Compound; Space group; System; Functional; Result
BaGeAs2; I-42d; (110) surface, 10.5 Å film; HSE06 hybrid DFT; "average distance from each atom to its closest neighbor 2.594 Å; vertical distance between the film's topmost and bottommost nuclei 9.256 Å; minimum atomic pair distance r_min 2.279 Å"
ordered GaSe0.5S0.5; R3m; freestanding sheet, 1-layer slab; r²SCAN+D3(BJ); "average distance from each atom to its closest neighbor 2.393 Å; out-of-plane distance between the outermost atoms 4.669 Å; cell length a 3.664 Å"
Mg6Pt2Ag; P-3m1; (10-10) surface, thickness t = 8.0 Å; r2SCAN meta-GGA; "average distance from each atom to its closest neighbor 2.670 Å; vertical distance between the film's topmost and bottommost nuclei 7.027 Å; minimum atomic pair distance r_min 2.553 Å"
Ca4Ag2ZnGa; R-3m; (11-20) surface, thickness t = 7.7 Å; r2SCAN meta-GGA; "average distance from each atom to its closest neighbor 3.074 Å; vertical distance between the film's topmost and bottommost nuclei 5.255 Å; minimum atomic pair distance r_min 2.967 Å"
Ru2IrSi3; P4/mmm; (110) surface, thickness t = 4.2 Å; r2SCAN meta-GGA; "average distance from each atom to its closest neighbor 2.455 Å; vertical distance between the film's topmost and bottommost nuclei 2.057 Å; minimum atomic pair distance r_min 2.436 Å"
Sc3NiC4; Immm; (100) surface, thickness t = 5.1 Å; r2SCAN meta-GGA; "average distance from each atom to its closest neighbor 1.820 Å; vertical distance between the film's topmost and bottommost nuclei 3.340 Å; minimum atomic pair distance r_min 1.340 Å"
ZrF4; Ccce; freestanding sheet, 3L; HSE06+D3; "average distance from each atom to its closest neighbor 2.113 Å; out-of-plane distance between the outermost atoms 12.22 Å; average interlayer spacing 5.018 Å"
Zr2Ge; I4/mcm; (101) surface, thickness t = 6.2 Å; r2SCAN meta-GGA; "average distance from each atom to its closest neighbor 2.779 Å; vertical distance between the film's topmost and bottommost nuclei 4.660 Å; minimum atomic pair distance r_min 2.733 Å"